PBEsol predicts that In1 Rb1 Se1 (space group P21/m) has an a-axis lattice constant of 4.061 Å, a cell parameter along the b axis of 5.354 Å, a c lattice constant of 9.308 Å, a mass density of 4.695 g/cc, an average distance from each atom to its closest neighbor of 2.976 Å and an average nearest-neighbor distance around Rb (CN = 14) of 3.854 Å.
HSE06+D3 gives H2 Hf1 Se1 (space group R-3m) (-3% (0001) biaxial strain) an a-axis lattice constant of 3.352 Å, a c lattice constant of 29.66 Å, a mass density of 8.957 g/cc, an average distance from each atom to its closest neighbor of 2.146 Å, a distance from selenium to the closest atom in its first coordination shell of 2.611 Å and a maximum distance from Se to its first-shell neighbors of 2.824 Å.
In the lab, Bi2Se3 (R-3m) shows a = 4.13, c = 28.7 Å (single crystal) and a density of 7.5 g/cm³ (hexagonal, 298 K). r2SCAN+D3(BJ) predicts that alpha-bismuth selenide has an a-axis lattice constant of 4.142 Å, a c lattice constant of 29.27 Å, a mass density of 7.500 g/cc, an average distance from each atom to its closest neighbor of 2.896 Å, a distance from bismuth to the closest atom in its first coordination shell of 2.851 Å and a maximum distance from Bi to its first-shell neighbors of 3.075 Å.
r2SCAN predicts that Co1 Ir2 Ni1 (space group C2/m) (-0.75% strain applied along the [100] axis) has an a-axis lattice constant of 8.459 Å, a cell parameter along the b axis of 2.650 Å, a c lattice constant of 4.620 Å, a mass density of 16.35 g/cc, an average distance from each atom to its closest neighbor of 2.573 Å and a distance from iridium to the closest atom in its first coordination shell of 2.569 Å.
In the lab, BaNb2O6 (orthorhombic) shows a density of 5.44 g/cm³ (298 K). HSE06 gives barium metaniobate (space group Pbam) an a-axis lattice constant of 6.102 Å, a cell parameter along the b axis of 10.51 Å, a c lattice constant of 3.877 Å, a mass density of 5.598 g/cc, an average distance from each atom to its closest neighbor of 1.981 Å and an average nearest-neighbor distance around Ba (CN = 10) of 2.850 Å.
r2SCAN predicts that Hf3 Pd1 (space group P4/mmm) has an a-axis lattice constant of 3.235 Å, a c lattice constant of 7.615 Å, a mass density of 13.38 g/cc and an average distance from each atom to its closest neighbor of 2.925 Å.
r2SCAN gives As1 Cd1 Ga1 S1 (space group R3m) an a-axis lattice constant of 4.051 Å, a c lattice constant of 20.22 Å, a mass density of 5.012 g/cc and an average distance from each atom to its closest neighbor of 2.419 Å.
r2SCAN gives Au4 Hf1 Sc1 (space group P4/mmm) an a-axis lattice constant of 3.550 Å, a c lattice constant of 8.715 Å, a mass density of 15.29 g/cc and an average distance from each atom to its closest neighbor of 2.883 Å.